Simulation summary

Zn4NbZr5 (P4/mmm, no. 123); r2SCAN meta-GGA; nearest neighbours (Zr–Zn) 2.89 Å; nearest neighbours (Zr–Nb) 2.93 Å
SnIn2MnO6 (R3, no. 146); r2SCAN+U; magnetic moment 0.00 μB per atom
Sn4Ga3CuSr2 (P-4m2, no. 115); r2SCAN meta-GGA; interband ε2 (0.5 eV) 39; interband ε2 (0.75 eV) 23; interband ε2 (1 eV) 20; interband ε2 (1.25 eV) 15; interband ε2 (1.5 eV) 20; interband ε2 (2 eV) 29
Ti3CrLi4S8 (Cm, no. 8); r2SCAN meta-GGA; field gradient Vzz (Cr) -0.99 ×10²¹ V/m²; field gradient's asymmetry (Cr) 0.09; quadrupole coupling size (Cr) 3.58 MHz; highest NQR line (Cr) 1.79 MHz